With hybrid DFT (HSE06), we obtain for an O atom (bonded to 1 Ga at 1.74 Å and 1 Zn at 1.81 Å with an angle of 123°; 4.0 Å from the defect's centre; 0.8 Å into the amorphous InGa3Zn2O8 from the interface) at N on O's site with added H (charge +6; 1.6 Å into the amorphous InGa3Zn2O8 from the interface) in a stack of amorphous Al2O3 on amorphous InGa3Zn2O8 (remark: one small model of the interface; includes a wider rearrangement of the stack; an unsure alignment) a ground-state O partial charge from intrinsic atomic orbitals of -1.00 e.